First-principles data

## Mg2Pt4Cu3 (space group C2/m)
DFT (r2SCAN) results
absorption of a small sphere in water (400 to 700 nm): 18 μm²/μm³
absorption of a small sphere in water (700 to 1350 nm): 4.3 μm²/μm³

## PaPd6In (space group P4/mmm)
DFT (r2SCAN) results
absorption of a small sphere in water (400 to 700 nm): 10 μm²/μm³
absorption of a small sphere in water (700 to 1350 nm): 2.7 μm²/μm³

## Ca4Au3Sn (space group R-3m)
DFT (r2SCAN) results
absorption of a small sphere in water (400 to 700 nm): 39 μm²/μm³
absorption of a small sphere in water (700 to 1350 nm): 3.4 μm²/μm³

## cubic Sc2ZnAl (space group Fm-3m)
DFT (r2SCAN) results
absorption of a small sphere in water (400 to 700 nm): 16 μm²/μm³
absorption of a small sphere in water (700 to 1350 nm): 3.0 μm²/μm³

## monoclinic Zr2Nb (space group C2/m)
DFT (r2SCAN) results
absorption of a small sphere in water (400 to 700 nm): 14 μm²/μm³
absorption of a small sphere in water (700 to 1350 nm): 3.9 μm²/μm³

## orthorhombic Ca2Au (space group Pnma)
DFT (r2SCAN) results
absorption of a small sphere in water (400 to 700 nm): 52 μm²/μm³
absorption of a small sphere in water (700 to 1350 nm): 6.1 μm²/μm³

## tetragonal Ta6MoPd (space group I4/mmm)
DFT (r2SCAN) results
absorption of a small sphere in water (400 to 700 nm): 13 μm²/μm³
absorption of a small sphere in water (700 to 1350 nm): 3.5 μm²/μm³

## orthorhombic Au5Al4 (space group Immm)
DFT (r2SCAN) results
absorption of a small sphere in water (400 to 700 nm): 11 μm²/μm³
absorption of a small sphere in water (700 to 1350 nm): 2.7 μm²/μm³